At the hybrid DFT (HSE06) level, near-interface trivalent germanium (two Ge back bonds, one O back bond), HfO2 on Ge(001) (0.4 Å into the Ge from interface 2, the lower (001) face of Ge against HfO2, total charge +1, reaction: Ge-H + H on an anion → bare Ge + H2) (remark: one path at one site in one model; the bonds that change differ from those named; may include a change elsewhere in the stack; the end differs between HSE06 and r2SCAN; not checked against measurements) shows a relative energy of the final state (zero = isolated neutral dangling bond + H2 gas + hole at E_V of Ge) of -0.05 eV.